Calculated properties

Compound, Symmetry, Method, Bulk modulus K [GPa]
Ti2MoAl5, "Pmmm, #47", DFT-HSE06, 132
Y3AlO, "Pm-3m, #221", SG4, 90
OsO2 (osmium(IV) oxide), "Pa-3, #205", DFT-PBEsol, 347
BaBe2As2, "I4/mmm, #139", DFT-PBEsol, 64
NbNi5, "Cmmm, #65", DFT-PBEsol, 230
GaIn6P2As5, R3m, PET-OMat-S (machine-learned potential), 52
NbW2RuN4, "P3m1, #156", PET-MAD-S 1.6 (machine-learned potential), 272
Ta2CSn, "R-3m, #166", MACE-MPA-0 (machine-learned potential), 183